DFT results

At the LDA level, a two-dimensional structure of Mn1 P1 Se4 (C2/m, no. 12) (number of layers: 1) shows a work function Φ of 5.39 eV.